DFT results

HSE run on O₄SiZr (space group No. 141), Re_Si defect (remark: a further charge may be stable; the carriers may be the host's own; a charge may not be stable) finished: minimum stable charge state = -5 e
DD-RSH-CAM run on rhombohedral perovskite AlLaO₃, B_Al defect (remark: a further charge may be stable) finished: minimum stable charge state = 0.00 e